{"compound": "HfZrTa4", "space_group": "F-43m", "system": "neutral Ta vacancy, 24-atom cell", "method": "BEEF-vdW", "density of states within about 0.4 eV of the Fermi level [states/eV per atom]": 1.374}
{"compound": "Ba2CaMg3", "space_group": "P4/mmm, no. 123", "method": "HSE06", "density of states within about 0.4 eV of the Fermi level [states/eV per atom]": 0.797}
{"compound": "FeRh2Co", "space_group": "I-4m2", "system": "neutral Co vacancy, 32-atom cell", "method": "optPBE-vdW", "density of states within about 0.4 eV of the Fermi level [states/eV per atom]": 1.429, "spin polarisation near the Fermi level [%]": 0.36, "largest spin moment on one atom [μB]": 2.502}
{"compound": "BaIr2Ga9", "space_group": "P6/mmm, no. 191", "system": "Pt_Ir, 1-in-4 replacement", "method": "vdW-DF", "density of states within about 0.4 eV of the Fermi level [states/eV per atom]": 0.228}
{"compound": "LiYbW2O8", "space_group": "P2/c, no. 13", "system": "neutral V_Yb, calculated in a cell of 48 atoms", "method": "PBEsol", "remark": "doubtful", "density of states within about 0.4 eV of the Fermi level [states/eV per atom]": 1.232}
{"compound": "Sc4ZrRh5", "space_group": "P4/mmm, no. 123", "method": "r²SCAN", "density of states within about 0.4 eV of the Fermi level [states/eV per atom]": 0.543}
{"compound": "LaFe", "space_group": "P6_3/mmc, no. 194", "method": "PBEsol", "density of states within about 0.4 eV of the Fermi level [states/eV per atom]": 1.230, "spin polarisation near the Fermi level [%]": -5.56, "largest spin moment on one atom [μB]": 1.156}
{"compound": "hexagonal tungsten mononitride", "space_group": "P-6m2, no. 187", "system": "B_N, 5.56% B substitution", "method": "HSE06", "density of states within about 0.4 eV of the Fermi level [states/eV per atom]": 0.370}
{"compound": "Ni2ZnAl2", "space_group": "P4/mbm, no. 127", "system": "Li_Zn, 25% Li substitution", "method": "HSE06", "density of states within about 0.4 eV of the Fermi level [states/eV per atom]": 0.207}
{"compound": "Co2ZrSi2", "space_group": "I4/mmm, no. 139", "system": "Zn_Zr, 1-in-5 replacement", "method": "r²SCAN", "density of states within about 0.4 eV of the Fermi level [states/eV per atom]": 0.468}
{"compound": "BaMgZn2Al2", "space_group": "P-3m1, no. 164", "method": "r²SCAN+D3(BJ)+SOC", "density of states within about 0.4 eV of the Fermi level [states/eV per atom]": 0.429}
{"compound": "dinickel boride", "space_group": "Pnma, no. 62", "method": "MS1", "density of states within about 0.4 eV of the Fermi level [states/eV per atom]": 0.600}